When F4 Li2 Mn1 (C2/m) is calculated with r2SCAN+U, the crystal density is 3.19 g/cc and the E_hull (compound itself excluded from the hull) is 33 meV/atom.
We ran r2SCAN+rVV10 on B1 Cl1 Hf1 (P-3m1) and found that its crystal density is 8.24 g/cc, its E_hull (compound itself excluded from the hull) is 64 meV/atom, its E_coh per atom is 6.26 eV/atom and its density of states at the Fermi level is 0.20 per eV per atom.
When Au1 Ir2 Mn3 (P4/mmm) is calculated with DFT-r2SCAN, the site magnetic moment (max.) is 3.82 Bohr magnetons, the J_s is 0.00 T, the absolute spin polarisation at the Fermi level is 0.0 % and the energy gain of the FM state over the most stable alternative spin configuration is -216.8 meV per magnetic atom.
When Ge1 Nb1 Ni1 (Pnma) is calculated with DFT-r2SCAN, the mismatch between the occupied Ni d states and those of Cu is 0.76 eV.
When Br6 Ho1 Li3 (C2/m) is calculated with r2SCAN+rVV10, the crystal density is 4.36 g/cc and the E_hull (compound itself excluded from the hull) is 4 meV/atom.
We ran r2SCAN+rVV10 on calcite-type lutetium borate and found that its crystal density is 6.96 g/cc, its E_hull (compound itself excluded from the hull) is 21 meV/atom and its E_coh per atom is 7.25 eV/atom. In the lab, LuBO3 (phase not stated) shows a density of 6.9 g/cm³.
When Bi6 Ca3 Cl8 Te2 (R-3m) is calculated with DFT-HSE06, the calculated E_g^dir is 1.81 eV.
We ran r2SCAN+U on Fe3 Mn1 O5 (Cmcm) and found that its formation enthalpy is -1.69 eV/atom.
We ran DFT-PBE on ordered K0.5Na0.5CrS2 (Imma) and found that its total magnetic moment per atom is 0.75 Bohr magnetons per atom.
When K2 Mo4 O11 (Cc) is calculated with r2SCAN+U, the volume per atom is 12.3 A^3/atom.
When Ca1 Ga2 Ge2 Li1 (P-3m1) is calculated with DFT-PBE, the volume per atom is 19.8 A^3/atom.
We ran DFT-r2SCAN on Co2Si3 (P-4c2) and found that its formation enthalpy is -0.17 eV/atom.